- bare, unpassivated (001) surface of the C54 polymorph of TiSi2, C atom (in C6MoO5; bonded to O and Mo; C-O 1.18 Å, C-Mo 2.02 Å) of reacted Mo(CO)6 (split into C6MoO5 (on Si and Ti) and O (on Si and Ti)), coverage 0.64 per nm²: PBEsol ΔSCF on r2SCAN+rVV10 geometries (remark: its lab check passed, but had no case like this; the thin slab distorts; the surface is metastable, as it has a lower form; other products may be lower) C 1s binding energy (referenced to the Fermi level, calibrated to one measured line) 286.32 eV
- oxygen interstitial (O_i) in a-In-Ga-Zn-O with In:Ga:Zn = 4:2:3, mean over sites: HISS + transition-state theory with r2SCAN prefactors (remark: a learned potential made the glass; not checked against measurements; it may sooner change its charge at most sites; a lower hop is often missed) log₁₀(k/s⁻¹) for lowest-barrier transfer of the O–O bond to a new O pair, q = 0, 100 °C -9.7, log₁₀(k/s⁻¹) for lowest-barrier transfer of the O–O bond to a new O pair, q = 0, 250 °C -3.2, log₁₀(k/s⁻¹) for lowest-barrier transfer of the O–O bond to a new O pair, q = 0, 400 °C 0.4
- Ge-I, In–H complex (In_Ge–H_i), at the measured lattice, charge 0: DFT-r2SCAN Bader charge of one Ge atom 2.4 Å from the defect center 0.22 e, Bader charge of one Ge atom 2.7 Å from the defect center -0.13 e, mean Bader charge per atom for 2 Ge atoms lying 2.9 Å from the defect center -0.14 e, mean Bader charge per atom for 2 Ge atoms lying 3.7 Å from the defect center 0.00 e, Bader charge of one Ge atom 3.8 Å from the defect center 0.00 e, mean Bader charge per atom for 2 Ge atoms lying 3.9 Å from the defect center 0.01 e
- amorphous In-Ga-Zn oxide (In:Ga:Zn = 1:1:2), O atom (bonded to 2 In and 1 Ga; 2.92 Å from the defect) at interstitial H (charge +1; as a hydroxyl; nearest metals Ga at 2.4 Å, Zn at 2.5 Å, Ga at 2.7 Å, Zn at 2.8 Å and In at 2.9 Å): DFT-r2SCAN (remark: not checked against measurements; a learned potential made the glass; without the cell's charged background, about 0.2 eV higher per unit of positive charge; with the core hole its sign may differ) O 1s XPS binding energy shift (initial-state approximation) referenced to the mean of all O sites in the defect-free film 0.36 eV, O 1s binding energy shift in the initial-state approximation, relative to the same atom without the defect 0.24 eV